{"compound": "GaAl3AsBi3", "space_group": "P3m1, #156", "system": "lattice parameters set to GaAl3AsSb3 values", "method": "MACE-MPA-0 (machine-learned potential)", "lowest zone-center optical phonon frequency (negative if imaginary) [cm⁻¹]": 24.32}
{"compound": "Cu2ZnSiS2Se2", "space_group": "Fmm2, #42", "system": "-2% (001) biaxial strain", "method": "HSE06", "calculated E_g^dir [eV]": 2.093, "strain energy E_s [meV atom⁻¹]": 4.897, "average in-plane stress (tensile positive) [GPa]": -2.023}
{"compound": "Ti4GeSi", "space_group": "I422, #97", "method": "PBEsol", "calculated band gap [eV]": 0.0}
{"compound": "YNiZn4", "space_group": "R3m", "method": "PBEsol", "remark": "doubtful: the cell is unstable against strain in DFT", "elastic tensor component C11 [GPa]": 127.7, "elastic tensor component C12 [GPa]": 98.24, "elastic tensor component C13 [GPa]": 70.82, "elastic tensor component C33 [GPa]": 178.4, "elastic tensor component C44 [GPa]": 2.98}